First-principles data

Task: estimate the revPBE result for titanium orthosilicate in Cmmm.
Answer: theoretical smallest direct gap 1.171 eV

Q: What does PET-OMAD-S (machine-learned potential) give for TaVN2 in Pmm2 (-3% [100] uniaxial strain)?
A: The energy relative to the unstrained cell is 19.84 meV/atom and the uniaxial stress, positive in tension is -22.48 GPa.

Task: estimate the DFT (PBEsol) result for PbGeSSe in Pmc21.
Answer: mean electron effective mass 0.22 electron masses

Q: What does DFT (PBEsol) give for Y2NiAlO6 in R-3 (-2% biaxial strain in the (0001) plane)?
A: The net magnetic moment is 0.10 μB per atom.